According to r2SCAN+D3(BJ)-ATM, Y replacing Ti in inverse perovskite Ti₃InN (1/24 substitution) (remark: doubtful: the moment doesn't fit the electron count, so bands are partly filled on this k-mesh) has a M_tot per cell of 3.3 μ_B and a maximum site-projected spin moment of 0.325 μ_B. According to r2SCAN-L, LaZrAs (P4/nmm, tetragonal) (remark: doubtful: it includes the strain energy of another functional's geometry) has an E_form of -1.06 eV/atom. At the r2SCAN+D3(BJ)-ATM level, Ge substituting for Te in HgTe (F-43m) (1 in 27) shows an energy of substitution of 1.78 eV. At the hybrid DFT (HSE06) level, the Pb₄Se₃Te(100) surface (P2₁/m, monoclinic) (10.1 Å thick film) (remark: doubtful: the cells may differ in a second way, such as a distortion that only some of them made, so their differences needn't come from the stated change) shows a computed band gap of 1.59 eV. According to DFT (LDA), ScCoP (Pnma, orthorhombic) has a density of states within about 0.4 eV of the Fermi energy of 0.708 states/eV per atom. According to DFT (r2SCAN), a neutral H vacancy in BeH₂ (I4̄2d, tetragonal) (48-atom supercell) has a M_tot per cell of 1 μ_B and a maximum site-projected spin moment of 0.057 μ_B. At the DFT (PBEsol) level, the (001) surface of perovskite YGaO3 (Pnma) (7.9 Å film) shows an E_vac − E_VBM of 6.11 eV. According to DFT (PBEsol), Cu₇AuIn (Imm2, orthorhombic) has a density of states within about 0.4 eV of the Fermi energy of 0.311 states/eV per atom and an enthalpy of mixing ΔH_mix from the C2/m end members Au₈In and Cu₈In of -14.92 meV/atom. According to DFT (r2SCAN), the HfTiSe₄(110) surface (Imma, orthorhombic) (5.2 Å thick film) has a computed lowest direct band-gap energy E_dir of 1.252 eV. According to hybrid DFT (HSE06), La₃Cu₃Bi₄ (I4̄3d, cubic) has a computed largest energy gap near the Fermi level of 0.537 eV and a computed HOMO-LUMO gap of 0.537 eV. According to PET-OMAD-S (machine-learned potential), NbP₄ (C2/c, monoclinic) has an E_form of -0.44 eV/atom. At the MACE-MPA-0 (machine-learned potential) level, a neutral Te vacancy (site 4 of 5) in Ge2BiInTe5 (P3m1) (36-atom cell, from the pure elements) (remark: doubtful: it includes the strain energy of another functional's geometry) shows a formation energy E_f of 1.16 eV. According to DFT (PBEsol), a neutral Rb vacancy in Rb2NaMnH6 (P-3m1) (60-atom cell, from the pure elements) has a formation energy E_f of 1.14 eV. At the hybrid DFT (HSE06) level, Cu replacing Si in Ti₅Si₃ (P6₃/mcm, hexagonal) (with 8.33% copper) shows a density of states within about 0.4 eV of the Fermi energy of 0.433 states/eV per atom. At the DFT (LDA) level, N substituting for S (site 1 of 4) in Bi5SbS4Te5 (P3m1) (1 in 12) (remark: doubtful: it includes the strain energy of another functional's geometry) shows an energy of substitution of 2.55 eV. At the PET-OMAD-S (machine-learned potential) level, Ti₃Pd₄ (I4/mmm, tetragonal) (remark: doubtful: the cell is unstable against strain in DFT) shows an incompressibility of 157 GPa. At the hybrid DFT (HSE06) level, the RbLi₂InCl₆(112̄0) surface (R3̄, rhombohedral) (12.7 Å thick film) shows a computed band gap of 4.77 eV. At the DFT (r2SCAN) level, the Cs₂PtF₆(110) surface (Fm3̄m, cubic) (9.5 Å thick film) shows an E_surf of 0.17 J m⁻². According to DFT (r2SCAN), a neutral O vacancy in SrAgO₂ (P4/mmm, tetragonal) (32-atom supercell, referenced to the pure elements) has a formation energy E_f of 1.85 eV. At the PBEsol+DMFT level, MgCo₂V₂O₈ (C2/m, monoclinic) shows a max. long-lived d moment (PM state) of 2.822 μ_B and a largest instantaneous d-shell magnetic moment of 2.859 μ_B. At the DFT (r2SCAN) level, Cl replacing S in chalcopyrite CuInS₂ (I4̄2d, tetragonal) (1/16 substitution) shows an a-axis length of 5.556 angstrom, a unit-cell parameter c of 11.25 angstrom, a mean distance between the dopant and its 4 nearest neighbours of 2.759 angstrom and a per-atom volume change ΔV/V0 of 2.322 %. At the SOGGA level, Cu4Sn3Pb5 (P-43m) shows an average volume per atom of 23.2 Å³ per atom. According to DFT (r2SCAN), a neutral Se vacancy in PtSeTe (C2/m, monoclinic) (36-atom supercell) has a density of states within about 0.4 eV of the Fermi energy of 0.346 states/eV per atom. According to DFT (LDA), C replacing N in Ti₆N (P3̄1m, trigonal) (1/4 substitution) (remark: doubtful: it includes the strain energy of another functional's geometry) has an energy of substitution of 3.52 eV.